Simulation summary

a free-standing (010) film of 8 cation layers cut from non-polar orthorhombic (Pbcn) HfO2 (indexed on a 4.9 × 5.7 × 5.2 Å cell, bare) was studied in HSE06 on r2SCAN+rVV10 geometries (remark: not checked against measurements; the k-mesh can miss a band edge), where its average ionization potential of the two surfaces equals 8.02 eV, its Eea averaged over the two sides equals 2.22 eV and its calculated band gap (counting any surface states) equals 5.80 eV.
a free-standing (010) film of 6 cation layers cut from monoclinic (P21/c) Hf0.5Zr0.5O2 (Hf and Zr in alternate planes, at -1.5% biaxial strain, bare) was studied in one-shot HSE06 on r2SCAN+rVV10 orbitals and geometries (remark: this method missed its lab check; the k-mesh can miss a band edge), where its ionisation energy I from bulk Ev at the face with higher E_vac equals 9.08 eV and its depth of the bulk valence band maximum below the lower of the two surface vacuum levels equals 9.05 eV.
an isolated slab with 6 metal-atom layers built from bulk ferroelectric Pca21 ZrO2 in the (001) orientation (polar axis c, with 1 × (O²⁻ added on the positive face and O²⁻ taken off on the negative face) per 27 Å² cell, faces named by its polarization as cut) was studied in r2SCAN+rVV10 (remark: not checked against measurements; the film left that phase as it relaxed, and what it became depends on the search; the k-mesh can miss a band edge), where its surface ionization energy at the positive end of the polarization equals 7.06 eV, its ionization potential of the negatively polarized surface equals 7.33 eV, its electron affinity χ of the positively poled surface equals 3.09 eV, its EA of the negatively polarized surface equals 3.36 eV and its calculated band gap (counting any surface states) equals 3.97 eV.
a free-standing (112) film of 6 cation layers cut from anatase (I41/amd) TiO2 (with 1 H2O taken up on each face per 29 Å² cell) was studied in r2SCAN+rVV10 (remark: not checked against measurements; sensitive to the arrangement of H; the k-mesh can miss a band edge), where its average ionization potential of the two surfaces equals 7.32 eV, its Eea averaged over the two sides equals 4.63 eV and its calculated band gap (counting any surface states) equals 2.69 eV.